According to PET-OMAD-S (machine-learned potential), Al2NP (space group Pmc2_1, #26) has an energy of formation of -0.85 eV/atom.